DFT results

compound; method; remark; shortest bond from adsorbate Al to surface Al [Å]; shortest bond from adsorbate Al to surface Sc [Å]; shortest bond from adsorbate C to surface Sc [Å]; shortest bond from adsorbate Cl to surface Sc [Å]; Al-C bond length within the adsorbate [Å]; longest C-C bond length within the adsorbate [Å]
AlCpCl2 adsorbed on Al/Sc-terminated Al3Sc(111); rev-vdW-DF2; some starts fell apart, so it may be short-lived; 2.58; 3.18; 2.68; 2.70; 2.07; 1.46